Calculated properties

tetragonal Fe₂TbB₂ in I4/mmm by DFT-r2SCAN -> plasma energy 3.26 eV, RMS Fermi velocity 3.45 ×10⁵ m/s, ρ0λ product 17.0 ×10⁻¹⁶ Ω m², minimum plasma frequency 2.65 eV, maximum plasma frequency 3.53 eV, ρλ product along the best axis 14.6 ×10⁻¹⁶ Ω m²
triclinic Pt₃Ni₅Fe₄ in P-1 by DFT-r2SCAN -> number of 3d electrons per iron atom in filled states 6.6, occupied Fe 3d band center relative to the Fermi level -3.36 eV, number of 3d electrons per nickel atom in filled states 8.8, occupied Ni 3d band center relative to the Fermi level -2.13 eV, number of 5d electrons per platinum atom in filled states 9.0, occupied Pt 5d band center relative to the Fermi level -4.11 eV
Y2Au4In3 in P-3m1 by DFT-r2SCAN -> ε2^inter(3 eV) 8.1, ε2^inter(5 eV) 6.3
orthorhombic MnCaOS in Pnma by DFT-r2SCAN -> sulfur electric field gradient (Vzz) -2.05 ×10²¹ V/m², sulfur electric field gradient (EFG) asymmetry parameter 0.07, magnitude of e²qQ/h at the S site 3.44 MHz, highest-frequency S NQR line 1.72 MHz